reaction CH3CH2NHCH3(a) → CH3CHNHCH3(a) + H(a) on δ-Ni2Si(100), Ni termination, b < a < c axis convention
functional: RPBE//rev-vdW-DF2
activation barrier from the adsorbed reactant: 1.19 eV
energy of the transition state relative to the gas-phase reactant: 0.58 eV

InGaZnO4 (amorphous, quench rate = 3 K/ps), Zn atom (neighbours O at 1.94, 2.04 and 2.06 Å; nearest metal Ga at 2.88 Å; 1.97 Å from the defect) at an O vacancy (charge +1; the missing O was bonded to 1 In, 1 Ga and 2 Zn; nearest metals Ga at 1.9 Å, Zn at 2.0 Å, Zn at 2.3 Å, In at 2.5 Å and Zn at 3.0 Å)
functional: r²SCAN
remark: not checked against measurements; a learned potential made the glass; the isotropic part lacks core polarization; this form is never the stable one in HSE06
isotropic ⁶⁷Zn hyperfine coupling: 137 MHz
principal ⁶⁷Zn hyperfine value (smallest in size): 129 MHz
principal ⁶⁷Zn hyperfine value (middle in size): 131 MHz
principal ⁶⁷Zn hyperfine value (largest in size): 149 MHz

inward boron diffusion at CoSi2(111) (Si-terminated), 2.0 B atoms/nm², from the lowest-energy site within 2.58 Å below the surface to the lowest-energy site at a depth of 2.58–5.16 Å
functional: r2SCAN+rVV10 + harmonic transition-state theory on rescaled rev-vdW-DF2 geometries and vibrations
remark: not checked against measurements; the thin clean slab is slightly more stable with its upper planes slid; metastable, as a structure with a displaced host atom lies over 1 eV lower
log10 of the rate constant in s⁻¹ (200 °C): 7.5
log10 of the rate constant in s⁻¹ (300 °C): 8.5
log10 of the rate constant in s⁻¹ (400 °C): 9.2

single O adsorbate per surface cell on the (110) surface of CsCl-type IrAl, surface cell area 101 Å²
functional: r2SCAN + Boltzmann transport
remark: this method missed its lab check on pure metals; a wider cell would probably scatter more
diffuseness 1 - p of electron scattering (share of drift momentum lost, 0 if specular): 0.347
added resistivity times thickness per surface of a thick film (averaged over current directions): 15.08 μΩ cm nm
added resistivity times thickness per surface of a thick film (current along [001]): 8.17 μΩ cm nm
added resistivity times thickness per surface of a thick film (current along [1-10]): 21.78 μΩ cm nm
diffuse-scattering cross-section per defect: 10.0 Å²
rise in resistivity times thickness over the clean surface's, scaled to one defect per nm²: 4.35 μΩ cm nm

zinc-blende gallium monoarsenide, W_i center, neutral charge state
functional: GGA-PBEsol
remark: from a small supercell, whose images affect the defect strongly; the force constants are rough
on-site force constant of W (in any direction): 10.5 eV/Å²

zinc-blende GaP [F-43m], vacancy of P, charge 0, spin 1/2, about Cs symmetry, nucleus: P with 4 Ga at 2.35 to 2.39 Å, 4.54 Å from the atom with the most spin, mean of 2 alike
functional: r2SCAN on HSE06 geometries
remark: this charge is never the stable one; the isotropic part lacks core polarization
isotropic ³¹P hyperfine coupling a: 64.3 MHz
axial ³¹P hyperfine coupling b (A∥ = a + 2b): 9.06 MHz

the reaction CHOH* → COH* + H* on Ni/Si-terminated NiSi(010) (axes b < a < c)
functional: RPBE//rev-vdW-DF2
activation barrier from the adsorbed reactant: 0.91 eV

gas-phase ligand exchange between WF6 and SiH2Cl2 to form WClF5 and SiH2ClF
functional: ωB97X-D3(BJ)
W-Cl distance (new bond in the first product): 2.26 Å
W-Cl Mayer bond order (new bond in the first product): 1.21
Hirshfeld charge on the W in the first product: 0.91 e
Si-F distance (new bond in the second product): 1.59 Å
Si-F Mayer bond order (new bond in the second product): 1.11
Hirshfeld charge on the Si in the second product: 0.44 e

wurtzite GaN [P63mc], Li on Ga's site next to a vacancy of N, in its lowest form at each charge
functional: HSE
remark: not checked against measurements
lowest principal value of the elastic dipole (positive if it expands the crystal) (charge +1, Fermi level at the valence band top): 7.9 eV
middle principal value of the elastic dipole (positive if it expands the crystal) (charge +1, Fermi level at the valence band top): 11.1 eV
highest principal value of the elastic dipole (positive if it expands the crystal) (charge +1, Fermi level at the valence band top): 12.5 eV

gaseous Co(allyl)(CO)2, name: (allyl)dicarbonylcobalt
functional: ωB97M-V//ωB97X-D3(BJ)
remark: not checked against measurements; the double hybrid and the other functionals disagree
vertical ionization energy: 6.86 eV
adiabatic ionization energy: 6.57 eV
adiabatic electron affinity: 0.80 eV

sapphire (aluminum(III) oxide), Fe_Al center, charge 0, spin 5/2, about C3 symmetry, nucleus: Fe with 6 O at 1.92 to 2.07 Å, part of the defect and with the most spin
functional: PBEsol on HSE06 geometries
remark: transition-metal guests' couplings missed their lab check; the orbital term is left out, and may be large
isotropic ⁵⁷Fe hyperfine coupling a: -16.2 MHz
axial ⁵⁷Fe hyperfine coupling b (A∥ = a + 2b): -0.12 MHz

amorphous InZnO_x (In/Zn = 1/2), O atom (neighbours Zn at 2.09 Å (which has 4 O), In at 2.12 Å (5 O), Zn at 2.12 Å (4 O), In at 2.14 Å (6 O); 2.45 Å from the defect) at an O vacancy holding one H (charge +1; as H on metal; the missing O was bonded to 1 In and 2 Zn; nearest metals Zn at 1.9 Å, In at 2.0 Å, Zn at 2.0 Å, In at 3.2 Å and Zn at 3.3 Å)
functional: r²SCAN
remark: not checked against measurements; a learned potential made the glass; without the cell's charged background, about 0.2 eV higher per unit of positive charge; with the core hole its sign may differ
initial-state O 1s binding-energy shift (relative to its element's mean in the defect-free film): 0.37 eV
initial-state O 1s binding-energy shift (relative to the same atom without the defect): 0.44 eV

SiOCH, modeled as methylated amorphous SiO2 with 2.8 Si-CH3 and 1.4 OH per nm², Mo(CO)6 adsorbed, supercell area of 1.45 nm²
functional: r2SCAN+rVV10
remark: one patch of a glass that a learned potential made; the slab may have a lower form
shortest distance from the molecule's O to the surface's H: 2.30 Å
net Bader charge of the adsorbed molecule: -0.01 e

In-Ga-Zn oxide (amorphous, 10:1:1 metal atomic ratio), O atom (bonded to 4 In; 2.82 Å from the defect) at interstitial H (charge +1; as a hydroxyl; nearest metals Zn at 2.4 Å, In at 2.6 Å, Ga at 2.6 Å, In at 2.7 Å and In at 2.8 Å)
functional: HSE06 on r2SCAN geometries
remark: such values missed their lab check; a learned potential made the glass
quadrupole coupling C_Q of ¹⁷O: 2.06 MHz

a-SiCN:H with 39 at.% H (modeled as Si36N22C28H54), reaction Si-C + H2S → Si-SH + H-C of one molecule with one Si-C bond, min. found across such bonds
functional: r2SCAN+rVV10
remark: barely checked against measurements; the glass is a bond-switching model; probably about 0.2 eV too low, to judge by coupled cluster on molecules; a higher saddle may lie on the way
transition-state energy (relative to the free gas and the empty glass): 0.63 eV

gaseous CMe2, name: dimethylcarbon
functional: CCSD(T)//ωB97X-D3(BJ)
remark: a ground state's spin is unsure
adiabatic electron affinity: 0.32 eV